Calculated properties

| Crystal | Space group | Method | Reflectance (450 nm) [%] | Reflectance (550 nm) [%] | Reflectance (633 nm) [%] | Reflectance (650 nm) [%] |
|---|---|---|---|---|---|---|
| orthorhombic Ca2Pd3 | #71 | r²SCAN | 49 | 49 | 45 | 46 |
| orthorhombic Mg5Ga | #38 | r²SCAN | 88 | 88 | 87 | 87 |
| tetragonal CaY2Pd3 | #123 | r²SCAN | 37 | 54 | 66 | 67 |
| Y2Ir5B4 | Fmmm | r²SCAN | 48 | 49 | 50 | 50 |
| tetragonal ScNi4Al8 | #139 | r²SCAN | 51 | 49 | 51 | 51 |
| tetragonal BaSnAs2 | #140 | r²SCAN+rVV10 | 43 | 41 | 42 | 41 |
| orthorhombic Ti3Rh5 | #55 | r²SCAN | 58 | 56 | 56 | 56 |
| trigonal SrSc2S3 | #164 | r²SCAN | 5 | 36 | 65 | 67 |
| Ta4VRu3 | P4/mmm | r²SCAN | 58 | 59 | 62 | 62 |
| rhombohedral La2PtP | #166 | r²SCAN+rVV10 | 50 | 39 | 36 | 36 |
| trigonal HfTiInC | #164 | r²SCAN | 46 | 52 | 51 | 51 |
| PdPtCuAu | P4mm | r²SCAN | 57 | 63 | 66 | 67 |